Σ11(113) grain boundary in Cu with substitutional S at the loose site in a 3-fold supercell | r2SCAN | segregation energy per defect -0.229 eV | interfacial energy of the grain boundary 0.241 J/m² | excess volume 0.627 angstrom